Relaxed structures from a DFT study of C on As's site at the As core of the 90° Shockley partial in BAs (F-43m)

They can include metastable forms and reference structures, such as a clean host or a free molecule. Learned potentials proposed many of the starting structures, and made any amorphous part.

The defect in the dipole's cell (As287B288C, charge -1), relaxed in r2SCAN:
576
Lattice="16.5858 -16.6472 0.0114 18.557 16.6472 -0.0169 0 0 13.5337" pbc="T T T"
As 17.329 -14.207 0.022
B 19.241 -13.496 0.022
As 13.285 -11.443 0.016
As 19.154 -11.424 0.015
B 15.238 -10.738 0.017
B 21.072 -10.703 0.01
As 9.269 -8.679 0.02
As 15.201 -8.655 0.013
As 21.044 -8.649 0.007
B 17.161 -7.964 0.012
As 17.179 -5.887 0.012
As 22.99 -5.913 0.003
B 24.938 -5.26 0.019
B 7.25 -5.173 0.01
B 13.261 -5.174 0.008
B 19.144 -5.198 0.009
As 24.968 -3.208 0.029
As 30.65 -3.234 -0.002
As 7.186 -3.08 0.003
As 13.341 -3.086 0.009
As 19.224 -3.122 0.01
B 3.213 -2.433 0.024
B 15.356 -2.411 0.009
B 21.196 -2.439 0.003
As 15.574 -0.336 0.023
B 0.986 0.351 0.032
B 17.56 0.359 0.005
As 17.793 2.431 0.01
As 29.998 2.373 0.016
As 6.493 2.487 0.006
As 12.066 2.554 0.024
B 25.82 3.016 0.036
B 19.782 3.128 0.006
B 31.938 3.126 0.01
B 14.003 3.179 0.01
As 25.843 5.135 0.017
As 14.082 5.229 0.01
As 19.887 5.201 0.008
B 27.835 5.845 0.005
B 16.026 5.903 0.009
B 21.87 5.876 0.008
As 10.266 7.976 -0.003
As 16.065 7.962 0.014
As 21.899 7.961 0.008
B 12.212 8.633 0.022
B 18.003 8.653 0.037
B 23.865 8.651 0.01
As 12.194 10.671 0.034
As 17.981 10.718 0.01
As 23.852 10.748 0.005
B 14.117 11.364 0.001
B 19.915 11.425 0.005
As 19.837 13.501 0.002
B 15.951 14.161 -0.001
B 26.911 -2.585 0.108
As 2.988 -0.342 0.065
B 6.742 0.392 0.077
B 11.605 0.571 0.296
As 27.216 -0.59 0.411
B 9.951 0.564 0.991
As 29.494 -0.561 1.545
As 9.329 2.54 1.525
B 10.274 -5.126 1.65
As 10.3 -3.007 1.59
B 7.365 5.967 1.642
As 14.409 -14.217 1.71
B 16.335 -13.502 1.713
As 16.237 -11.429 1.708
As 22.042 -11.398 1.692
B 12.254 -10.783 1.707
B 18.174 -10.73 1.706
As 12.232 -8.671 1.7
As 18.138 -8.658 1.702
As 23.936 -8.649 1.678
B 8.27 -7.965 1.716
B 14.209 -7.968 1.706
B 20.081 -7.96 1.7
B 25.881 -8.005 1.695
As 25.879 -5.976 1.705
As 14.228 -5.872 1.706
As 20.097 -5.895 1.7
As 8.28 -5.841 1.699
B 16.213 -5.191 1.705
B 22.047 -5.215 1.696
As 4.239 -3.109 1.719
As 16.295 -3.109 1.709
As 22.113 -3.147 1.698
B 29.707 -2.587 1.697
B 24.067 -2.489 1.714
B 6.194 -2.369 1.729
B 12.386 -2.352 1.683
B 18.285 -2.418 1.701
As 24.238 -0.405 1.682
As 18.481 -0.342 1.694
B 33.233 0.344 1.684
B 14.696 0.37 1.726
B 20.48 0.364 1.675
As 14.902 2.446 1.704
As 20.734 2.442 1.704
As 3.641 2.453 1.707
B 28.87 2.981 1.704
B 16.865 3.136 1.703
B 22.776 3.084 1.694
B 5.518 3.193 1.688
B 11.18 3.307 1.685
As 28.825 5.12 1.695
As 16.97 5.206 1.705
As 22.851 5.172 1.699
As 11.209 5.31 1.693
B 24.85 5.833 1.717
B 13.148 5.934 1.701
B 18.937 5.898 1.698
As 13.189 7.969 1.719
As 24.847 7.953 1.715
B 15.136 8.649 1.725
B 20.92 8.65 1.697
As 15.088 10.699 1.705
As 20.903 10.736 1.702
B 17.014 11.376 1.72
B 22.854 11.45 1.698
As 16.931 13.459 1.7
B 18.832 14.193 1.693
As 18.617 16.285 1.698
B 27.811 -5.324 1.756
As 27.804 -3.296 1.799
As 12.73 -0.281 1.768
B 3.962 0.373 1.769
As 26.737 2.314 1.776
As 18.97 7.963 1.769
As 6.031 -0.27 1.867
B 26.195 0.284 1.937
As 9.845 -0.238 3.028
B 8.349 3.275 3.248
B 9.4 -2.3 3.29
As 32.282 -0.39 3.343
B 23.304 0.31 3.345
B 30.239 0.307 3.316
As 8.332 5.298 3.312
As 17.333 -14.206 3.404
B 19.243 -13.492 3.406
As 13.281 -11.449 3.397
As 19.153 -11.425 3.398
B 15.236 -10.743 3.397
B 21.073 -10.72 3.391
As 9.269 -8.683 3.399
As 15.202 -8.66 3.395
As 21.04 -8.664 3.389
B 11.243 -7.953 3.387
B 17.162 -7.967 3.394
B 22.973 -7.98 3.376
As 17.181 -5.89 3.393
As 22.975 -5.94 3.386
As 11.252 -5.834 3.369
B 24.918 -5.317 3.391
B 13.25 -5.158 3.398
B 19.143 -5.199 3.391
B 7.294 -5.117 3.4
As 24.931 -3.298 3.397
As 30.647 -3.216 3.409
As 13.309 -3.061 3.407
As 19.224 -3.125 3.39
As 7.288 -2.98 3.393
B 3.191 -2.439 3.401
B 15.341 -2.401 3.405
B 21.187 -2.437 3.386
As 21.349 -0.359 3.373
As 2.97 -0.346 3.416
As 15.556 -0.325 3.44
B 0.994 0.354 3.391
B 11.789 0.397 3.442
B 17.566 0.368 3.411
As 17.8 2.445 3.398
As 23.711 2.369 3.415
As 29.966 2.382 3.377
As 12.029 2.482 3.373
As 6.469 2.554 3.394
B 13.978 3.147 3.392
B 31.926 3.116 3.377
B 19.778 3.168 3.407
As 25.836 5.129 3.435
As 14.07 5.21 3.391
As 19.874 5.271 3.422
B 27.833 5.837 3.396
B 16.011 5.895 3.398
B 21.869 5.885 3.381
B 10.252 5.968 3.376
As 16.117 7.948 3.432
As 10.258 7.992 3.387
As 21.834 7.966 3.421
B 12.202 8.634 3.403
B 23.838 8.667 3.41
As 12.196 10.666 3.422
As 17.998 10.66 3.429
As 23.867 10.774 3.389
B 14.11 11.376 3.399
B 19.901 11.425 3.393
As 19.826 13.494 3.381
B 15.944 14.173 3.379
B 26.829 -2.595 3.507
B 25.81 3.009 3.477
B 6.921 0.556 3.695
B 18.149 8.534 3.669
As 26.517 -0.592 3.81
B 8.566 0.554 4.402
As 24.226 -0.561 4.929
As 9.189 2.52 4.926
As 10.288 -3.006 5.04
B 33.222 0.343 5.047
B 7.372 5.955 5.03
As 14.394 -14.22 5.089
B 16.327 -13.508 5.094
As 16.232 -11.433 5.091
As 22.039 -11.389 5.091
B 12.279 -10.75 5.088
B 18.17 -10.735 5.09
As 12.248 -8.654 5.079
As 18.134 -8.664 5.087
As 23.94 -8.652 5.065
B 8.273 -7.97 5.09
B 14.219 -7.959 5.085
B 20.075 -7.97 5.082
B 25.879 -7.988 5.087
As 25.878 -5.958 5.096
As 14.236 -5.871 5.083
As 20.088 -5.909 5.083
As 8.281 -5.847 5.085
B 27.814 -5.308 5.124
B 16.219 -5.19 5.085
B 22.033 -5.238 5.077
B 10.268 -5.126 5.066
As 22.082 -3.187 5.078
As 4.203 -3.147 5.085
As 16.305 -3.112 5.086
B 24.024 -2.575 5.074
B 29.666 -2.511 5.087
B 6.142 -2.385 5.082
B 18.294 -2.418 5.083
B 12.338 -2.344 5.12
As 29.483 -0.416 5.056
As 18.494 -0.342 5.091
B 3.842 0.369 5.12
B 14.587 0.387 5.144
B 20.472 0.363 5.071
As 20.724 2.439 5.083
As 3.637 2.459 5.088
As 14.9 2.462 5.091
B 22.745 3.107 5.084
B 28.953 3.085 5.096
B 5.521 3.213 5.09
B 11.128 3.176 5.059
B 16.882 3.169 5.082
As 11.178 5.235 5.063
As 22.835 5.189 5.084
As 28.875 5.174 5.083
As 17.007 5.266 5.081
B 13.122 5.899 5.081
B 24.834 5.857 5.1
B 18.939 6.24 5.079
As 13.155 7.948 5.088
C 18.96 7.963 5.078
As 24.85 7.964 5.086
B 20.585 8.54 5.078
B 15.091 8.626 5.079
As 15.086 10.683 5.078
As 20.849 10.676 5.074
B 17.004 11.413 5.075
B 22.817 11.402 5.075
As 16.927 13.48 5.07
B 18.837 14.197 5.072
As 18.631 16.288 5.06
As 27.802 -3.277 5.16
As 5.792 -0.297 5.172
As 12.5 -0.253 5.241
As 26.985 2.348 5.165
B 27.532 0.305 5.326
As 8.672 -0.27 6.405
B 18.152 8.539 6.486
As 11.266 -5.855 6.75
B 9.128 -2.332 6.663
As 21.428 -0.367 6.727
As 32.359 -0.382 6.749
B 23.482 0.311 6.7
B 30.416 0.302 6.717
As 23.749 2.379 6.744
B 8.346 3.255 6.66
As 8.324 5.282 6.716
As 19.869 5.269 6.737
As 16.122 7.957 6.728
As 21.826 7.957 6.737
As 18.002 10.664 6.722
As 17.329 -14.207 6.789
B 19.241 -13.496 6.789
As 13.286 -11.442 6.783
As 19.154 -11.424 6.782
B 15.238 -10.737 6.784
B 21.072 -10.703 6.777
As 9.271 -8.679 6.782
As 15.202 -8.655 6.78
As 21.043 -8.649 6.775
B 11.249 -7.964 6.768
B 17.162 -7.964 6.779
B 22.981 -7.963 6.76
As 17.18 -5.887 6.779
As 22.99 -5.914 6.77
B 24.937 -5.26 6.787
B 7.242 -5.177 6.774
B 13.261 -5.173 6.774
B 19.144 -5.198 6.775
As 24.968 -3.208 6.797
As 30.648 -3.232 6.761
As 7.182 -3.085 6.768
As 13.341 -3.085 6.775
As 19.225 -3.123 6.775
B 3.208 -2.435 6.79
B 15.356 -2.409 6.775
B 21.197 -2.441 6.767
As 2.987 -0.343 6.83
As 15.576 -0.332 6.788
B 0.986 0.352 6.799
B 6.739 0.388 6.842
B 17.56 0.367 6.768
As 17.795 2.444 6.77
As 29.998 2.374 6.783
As 6.491 2.485 6.771
As 12.067 2.554 6.789
B 25.82 3.016 6.802
B 31.938 3.127 6.777
B 14.002 3.182 6.774
B 19.77 3.17 6.752
As 25.841 5.135 6.782
As 14.083 5.229 6.773
B 27.834 5.845 6.771
B 10.251 5.945 6.752
B 16.019 5.908 6.763
B 21.861 5.882 6.782
As 10.258 7.976 6.761
B 12.198 8.633 6.78
B 23.822 8.649 6.757
As 12.19 10.672 6.798
As 23.84 10.741 6.765
B 14.113 11.366 6.759
B 19.906 11.429 6.759
As 19.835 13.5 6.766
B 15.947 14.172 6.757
B 26.91 -2.585 6.876
B 11.604 0.572 7.062
As 27.216 -0.589 7.178
B 9.95 0.563 7.756
As 29.494 -0.561 8.311
As 9.329 2.54 8.291
As 23.936 -8.649 8.446
B 10.273 -5.126 8.414
As 10.299 -3.007 8.355
B 12.385 -2.352 8.448
As 24.238 -0.405 8.448
B 20.481 0.364 8.427
As 20.734 2.442 8.444
B 11.18 3.307 8.45
B 7.365 5.967 8.409
As 18.97 7.963 8.39
B 15.135 8.649 8.437
B 17.015 11.376 8.432
As 16.931 13.459 8.44
As 14.409 -14.217 8.477
B 16.335 -13.502 8.48
As 16.237 -11.429 8.475
As 22.042 -11.398 8.459
B 12.254 -10.783 8.474
B 18.174 -10.73 8.473
As 12.232 -8.671 8.465
As 18.138 -8.658 8.47
B 8.271 -7.966 8.469
B 14.209 -7.968 8.473
B 20.081 -7.96 8.468
B 25.881 -8.005 8.462
As 25.879 -5.976 8.472
As 14.228 -5.872 8.472
As 20.097 -5.895 8.467
As 8.28 -5.841 8.461
B 27.811 -5.324 8.521
B 16.213 -5.191 8.471
B 22.047 -5.215 8.463
As 4.239 -3.109 8.482
As 16.295 -3.109 8.474
As 22.113 -3.147 8.464
B 29.708 -2.587 8.462
B 24.067 -2.489 8.481
B 6.194 -2.369 8.495
B 18.285 -2.418 8.465
As 12.73 -0.281 8.533
As 18.481 -0.342 8.455
B 33.233 0.344 8.45
B 3.962 0.373 8.534
B 14.696 0.37 8.491
As 26.736 2.314 8.542
As 14.902 2.446 8.468
As 3.641 2.453 8.473
B 28.871 2.981 8.471
B 16.864 3.136 8.466
B 22.776 3.084 8.458
B 5.518 3.193 8.454
As 28.825 5.12 8.462
As 16.97 5.206 8.457
As 22.851 5.172 8.46
As 11.209 5.31 8.458
B 24.85 5.833 8.483
B 13.148 5.934 8.461
B 18.937 5.898 8.462
As 13.189 7.969 8.458
As 24.847 7.953 8.457
B 20.92 8.65 8.46
As 15.088 10.699 8.456
As 20.903 10.736 8.454
B 22.854 11.45 8.46
B 18.832 14.193 8.454
As 18.617 16.285 8.463
As 27.804 -3.296 8.565
As 6.031 -0.269 8.634
B 26.195 0.283 8.704
As 9.846 -0.238 9.793
B 8.351 3.277 10.014
B 22.974 -7.98 10.144
As 11.252 -5.834 10.135
B 21.186 -2.435 10.15
B 9.402 -2.299 10.056
As 21.348 -0.356 10.134
As 32.284 -0.396 10.107
B 23.304 0.309 10.11
B 30.24 0.304 10.083
As 29.967 2.38 10.143
As 12.028 2.483 10.138
B 31.926 3.115 10.145
As 8.334 5.299 10.079
B 10.255 5.968 10.142
As 16.06 7.953 10.146
As 21.907 7.971 10.149
B 17.999 8.647 10.12
As 17.977 10.714 10.142
As 23.879 10.782 10.149
B 19.91 11.42 10.147
As 19.829 13.495 10.145
B 15.949 14.162 10.136
As 17.333 -14.206 10.171
B 19.243 -13.492 10.173
As 13.28 -11.45 10.164
As 19.153 -11.426 10.165
B 15.236 -10.743 10.164
B 21.073 -10.72 10.158
As 9.267 -8.683 10.161
As 15.201 -8.66 10.162
As 21.041 -8.664 10.157
B 11.242 -7.954 10.151
B 17.161 -7.967 10.161
As 17.18 -5.89 10.16
As 22.976 -5.939 10.154
B 24.919 -5.317 10.158
B 13.249 -5.158 10.164
B 19.143 -5.198 10.158
B 7.302 -5.113 10.164
As 24.931 -3.298 10.164
As 30.649 -3.219 10.172
As 13.308 -3.062 10.173
As 19.223 -3.125 10.155
As 7.293 -2.975 10.158
B 3.195 -2.437 10.167
B 15.34 -2.404 10.17
As 2.97 -0.344 10.181
As 15.555 -0.33 10.206
B 0.994 0.353 10.157
B 11.79 0.397 10.208
B 17.565 0.36 10.175
As 17.798 2.432 10.158
As 23.711 2.367 10.179
As 6.47 2.556 10.16
B 25.81 3.009 10.243
B 13.978 3.144 10.157
B 19.79 3.126 10.152
As 25.838 5.129 10.199
As 14.069 5.21 10.154
As 19.892 5.202 10.151
B 27.834 5.837 10.162
B 16.018 5.891 10.151
B 21.877 5.879 10.154
As 10.266 7.992 10.151
B 12.216 8.634 10.16
B 23.881 8.67 10.156
As 12.2 10.665 10.185
B 14.114 11.374 10.158
B 26.83 -2.596 10.274
B 6.923 0.56 10.46
As 26.516 -0.592 10.578
B 8.569 0.556 11.168
As 24.225 -0.561 11.695
As 9.19 2.521 11.693
As 12.244 -8.654 11.846
As 23.945 -8.652 11.832
B 20.075 -7.97 11.849
As 14.235 -5.871 11.85
As 20.087 -5.908 11.85
B 22.032 -5.236 11.844
B 10.27 -5.126 11.833
As 22.081 -3.183 11.845
As 10.289 -3.006 11.807
B 24.024 -2.575 11.84
B 6.155 -2.371 11.849
B 18.293 -2.42 11.849
As 29.484 -0.418 11.823
B 33.222 0.337 11.814
B 20.474 0.355 11.838
As 20.729 2.425 11.85
B 16.86 3.126 11.849
B 11.13 3.177 11.825
As 11.181 5.236 11.83
As 16.966 5.2 11.848
As 28.876 5.174 11.85
B 13.127 5.899 11.848
B 18.931 5.889 11.846
B 7.374 5.955 11.797
As 18.967 7.962 11.845
B 15.1 8.633 11.846
B 20.923 8.651 11.845
As 15.082 10.686 11.845
As 20.903 10.733 11.841
B 17.001 11.404 11.842
B 22.852 11.44 11.841
As 16.929 13.476 11.837
B 18.84 14.193 11.839
As 18.632 16.286 11.827
As 14.393 -14.223 11.856
B 16.326 -13.51 11.861
As 16.232 -11.434 11.858
As 22.04 -11.389 11.858
B 12.278 -10.75 11.855
B 18.17 -10.736 11.857
As 18.133 -8.664 11.854
B 8.281 -7.969 11.857
B 14.216 -7.959 11.852
B 25.887 -7.988 11.854
As 25.881 -5.958 11.863
As 8.284 -5.846 11.852
B 27.818 -5.311 11.891
B 16.218 -5.191 11.852
As 27.805 -3.278 11.926
As 4.221 -3.125 11.851
As 16.304 -3.113 11.853
B 29.67 -2.513 11.854
B 12.336 -2.346 11.887
As 5.797 -0.288 11.939
As 18.494 -0.345 11.858
B 3.844 0.369 11.887
B 14.579 0.375 11.911
As 26.985 2.347 11.932
As 14.886 2.443 11.858
As 3.638 2.459 11.855
B 22.748 3.101 11.85
B 28.953 3.085 11.863
B 5.523 3.213 11.857
As 22.844 5.183 11.851
B 24.842 5.857 11.867
As 13.161 7.948 11.855
As 24.865 7.964 11.853
As 12.498 -0.257 12.008
B 27.532 0.305 12.093
As 8.675 -0.267 13.172
B 9.132 -2.33 13.431
B 8.348 3.256 13.427
B 11.247 -7.964 13.537
B 22.982 -7.962 13.526
As 11.266 -5.855 13.518
As 21.426 -0.365 13.5
As 32.361 -0.388 13.518
B 23.481 0.31 13.468
B 30.418 0.299 13.484
As 23.749 2.377 13.514
As 8.326 5.284 13.483
B 10.254 5.946 13.519
